According to mBEEF, SrMgPd<sub>2</sub>Ga (I-4m2) has a density of states within about 0.2 eV of the Fermi level of 0.442 states/eV per atom.

According to HSE06, the (100) facet of CaMnRuGe<sub>2</sub> (I-4m2) (6.0 Å film) has a density of states within about 0.2 eV of the Fermi level of 0.338 states/eV per atom, a spin polarisation near the Fermi level of -4.48 % and a largest spin moment on one atom of 3.968 μB.

According to BEEF-vdW, the (110) facet of AgCuIn<sub>2</sub>Bi<sub>2</sub> (F222) (9.7 Å film) has a density of states within about 0.2 eV of the Fermi level of 0.451 states/eV per atom.

According to BEEF-vdW, the (101) facet of PtAu<sub>4</sub> (I4/m) (10.3 Å film) has a density of states within about 0.2 eV of the Fermi level of 0.322 states/eV per atom.

According to r2SCAN, the (10-10) facet of hexagonal Laves phase GdOs<sub>2</sub> (4.6 Å film) has a density of states within about 0.2 eV of the Fermi level of 1.111 states/eV per atom, a spin polarisation near the Fermi level of -2.90 % and a largest spin moment on one atom of 7.204 μB.

At the optB88-vdW level, the (110) facet of RhPt<sub>2</sub>Al<sub>3</sub> (P4/mmm) (4.1 Å film) shows a density of states within about 0.2 eV of the Fermi level of 0.546 states/eV per atom.

According to HSE12s, the (0001) surface of Ti4Ir3 (P63/m) (11.0 Å film) has a density of states within about 0.2 eV of the Fermi level of 0.608 states/eV per atom.

According to PBEsol, a (100)-oriented film of MgNi<sub>2</sub>Si<sub>2</sub> (about 11 Å thick (on the ordered crystal's own axes), with Sc for the outermost Mg) has a density of states within about 0.2 eV of the Fermi level of 0.546 states/eV per atom.

According to r2SCAN, the (11-20) facet of Co<sub>2</sub>PdNi (P-6m2) (7.7 Å film) has a density of states within about 0.2 eV of the Fermi level of 0.813 states/eV per atom, a spin polarisation near the Fermi level of -68.34 % and a largest spin moment on one atom of 2.138 μB.

According to PBEsol, the (10-11) facet of Co<sub>2</sub>ZnSn<sub>4</sub> (R-3m) (7.2 Å film) has a density of states within about 0.2 eV of the Fermi level of 0.729 states/eV per atom.

According to HSE06, the (010) surface of Sc2IrCoGa4 (Amm2) (4.1 Å film) has a density of states within about 0.2 eV of the Fermi level of 0.631 states/eV per atom.

According to r2SCAN, the (10-10) facet of Hf<sub>2</sub>NbC<sub>3</sub> (P-3m1) (5.6 Å film) (remark: doubtful: the average over energy may be far from the value at the Fermi level itself, and can even change the other way) has a density of states within about 0.2 eV of the Fermi level of 0.308 states/eV per atom.